Computed values

[DFT (PBEsol)] LaYAuZn (P4mm), (110) surface, 7.7 Å film (remark: doubtful): DOS within ~0.2 eV of EF = 0.919 states/eV per atom
[DFT (r2SCAN)] Al4PtGe (P4/mmm): atomic volume = 17.8 Å³/atom
[PET-OMat-S (machine-learned potential)] Na3Sr2CaSb2Bi (Amm2), (010) surface, 7.0 Å film: E_surf = 0.54 J/m2
[HSE12s] V2WO6 (P4_2/mnm), (100) surface, 9.3 Å film (remark: doubtful: the run may have ended in a false, metastable or unconverged electronic or spin state): electron affinity χ = 6.30 eV
[WC] LaZnSi (I41md), neutral H interstitial, 30-atom cell, from the pure elements (remark: doubtful: it includes the strain energy of another functional's geometry): energy of formation = -0.93 eV
[DFT (r2SCAN)] Zr3Mo3N4 (R32), neutral N interstitial, 40-atom cell: DOS within ~0.4 eV of EF = 0.454 states/eV per atom
[DFT (r2SCAN)] Pt2PdSb2 (R-3m), (11-20) surface, 8.0 Å film: vacuum work function = 4.74 eV
[HSE12] Bi2TbLi3 (P-3m1): net magnetization = 1.00 μB/atom
[revTPSS] CdO (Pmmn), neutral O vacancy (site 1 of 2), 24-atom cell, Cd-rich (remark: doubtful: it includes the strain energy of another functional's geometry): energy of formation = 0.31 eV
[hybrid DFT (HSE06)] MoIr8, (100) film, about 8 Å thick ({110} on the underlying cubic axes), with Co for the outermost Ir: DOS within ~0.2 eV of EF = 0.434 states/eV per atom, electron spin polarization in an energy window around EF = 6.35 %, largest local magnetic moment (spin contribution) = 2.440 μB
[r2SCAN+rVV10] Ga4In4S3Se5 (P3m1), neutral point defect V_Ga (next to 1 In and 3 S), 48-atom cell, from the pure elements (remark: doubtful: it includes the strain energy of another functional's geometry): energy of formation = 2.55 eV
[BLYP] CuAu-type InCuS2, point defect Au_In, 1 in 8 (remark: doubtful: it includes the strain energy of another functional's geometry): energy of substitution = 2.15 eV
[DFT (LDA)] orthorhombic NiYO3 perovskite, (001) surface, 5.1 Å film: net magnetization = 0.20 μB/atom
[DFT (LDA)] CaTlTeI, sheet (remark: doubtful): ionisation energy = 6.29 eV
[r2SCAN+D3(BJ)] Sb2Se2Te (R-3m), point defect C_Se, 1 in 14: unit-cell edge length a = 4.059 Å, unit-cell edge length c = 29.45 Å, mean distance between the dopant and its 3 nearest neighbours = 2.150 Å, relative change in mean atomic volume = -2.657 %
[AK13] Ga2Zn2N2SO (Pm): hole conductivity effective mass (directional harmonic mean) = 0.610 m0
[DFT (r2SCAN)] BiAs7Se12 (Pm) (remark: doubtful: the cell and its end members may not have kept one structure): Bi2Se3–As2Se3 mixing energy (Pnma endmembers as reference) = 10.94 meV per atom
[DFT (r2SCAN)] Au4Sr5Ge (P4/mmm): atomic volume = 27.8 Å³/atom
[PET-OMat-S (machine-learned potential)] SnInAu5Co (Pm): atomic volume = 18.4 Å³/atom
[DFT (PBEsol)] CuYC (P4_2/mmc): computed electronic band gap = 0.00 eV
[DFT (r2SCAN)] CuAl6 (I4/mmm), (101) surface, 8.4 Å film: vacuum work function = 3.91 eV
[DFT (LDA)] InSe2 (C2/m), two-dimensional structure, 1 layer: electron affinity χ = 4.99 eV
[r2SCAN+D3(BJ)] Sn3Ti2S6Se4 (P-1): unit-cell edge length a = 3.631 Å, length of lattice vector b = 7.001 Å, unit-cell edge length c = 14.10 Å
[PET-MAD-S 1.6 (machine-learned potential)] CaGa2Sn (P4/mmm): atomic volume = 22.2 Å³/atom